First-principles data

## TiBaO₂S in Pm, -0.8% uniaxial strain along [010]
GW (G0W0 from PBEsol) results
computed smallest direct gap: 3.449 eV